First-principles data

pyrochlore Y2Ru2O7 by r²SCAN -> magnetization allowing for noncollinear spins 0.00 T
Mn3WO6 [#148] by r²SCAN -> magnetization allowing for noncollinear spins 0.00 T, EFM − E_min (minimum over collinear and non-collinear orders) 34 meV per magnetic atom